transition-state theory on r2SCAN+rVV10 gives the reaction N-H* + MoO2(acac)2 → N-MoO2(acac)* + Hacac (MoO2(acac)2 = bis(acetylacetonato)dioxomolybdenum) at a full inhibitor layer of acetylacetone (enol) (bound by Hacac + NH2* → C5H7O2* + NH3; 3.4 per nm²), less one molecule per cell, on amorphous Si3N4 with 4.3 NH2 and 4.3 NH per nm² (1.16 nm² cell, gas at 10 Pa) (remark: not checked against measurements; crowded by its periodic images; its edge-sharing tetrahedra may be unusually reactive; one patch of a glass that a learned potential made; the slab has a lower form; with estimated vibrations) an Arrhenius activation energy at 250 °C, relative to the adsorbed state of 2.09 eV, a log10(A / s⁻¹) for the reaction from the adsorbed state at 250 °C of 11.7 and a log10 k_fwd (k_fwd in s⁻¹, adsorbed reactant) at 250 °C of -8.5.
transition-state theory on rev-vdW-DF2//r2SCAN+rVV10 predicts that the reaction Mo(CO)6 → Mo(CO)5* + CO on amorphous SiO2 with 4.1 Si-CH3 groups/nm² (at a gas pressure of 10 Pa, in a 1.45 nm² simulation cell) (remark: this method missed its lab check on sticking probabilities; may include the release of crowding strain; one patch of a glass that a learned potential made; the slab may have a lower form) has an Arrhenius activation energy at 250 °C, relative to the adsorbed state of 1.34 eV, a log10 k_fwd (k_fwd in s⁻¹, adsorbed reactant) at 250 °C of 0.8, a log10(k_−1/s⁻¹) for the reverse step at 250 °C of 9.4 and a base-10 logarithm of the reactive sticking coefficient, 250 °C of -12.6.
transition-state theory on optB88-vdW//r2SCAN+rVV10 gives the reaction C4H10O3P* + H2 → BuPO3H2 + H* at a full inhibitor layer of butylphosphonic acid (bound by BuPO3H2 + OH* → PC4H10O3* + H2O; 5.4 per nm²) on amorphous Al2O3 with 7.2 OH per 100 Å² of surface (at a gas pressure of 10 Pa, in a 1.11 nm² simulation cell) (remark: r2SCAN+rVV10 missed its lab check on layers' densities and losses; a higher saddle may lie on the way; one patch of a glass that a learned potential made; the reference surface relaxed to a lower form; the slab has a lower form) an Arrhenius activation energy at 250 °C, relative to the adsorbed state of 1.89 eV, a log10 k_fwd (k_fwd in s⁻¹, adsorbed reactant) at 250 °C of -7.7, a log10(k_−1/s⁻¹) for the reverse step at 250 °C of 10.9 and a base-10 logarithm of the reactive sticking coefficient, 250 °C of -20.5.
transition-state theory on optB88-vdW//r2SCAN+rVV10 predicts that the reaction AlMe3 → C3H8Al* + H* (by C-H scission; AlMe3 = trimethylaluminium) on bare Ru(0001) (1.01 nm² cell, gas at 10 Pa) (remark: r2SCAN+rVV10 missed its lab check on sticking probabilities; a lower path may exist; with estimated vibrations) has an Arrhenius activation energy at 250 °C, relative to the adsorbed state of 0.50 eV, a log10 k_fwd (k_fwd in s⁻¹, adsorbed reactant) at 250 °C of 9.0 and a base-10 logarithm of the reactive sticking coefficient, 250 °C of 0.0.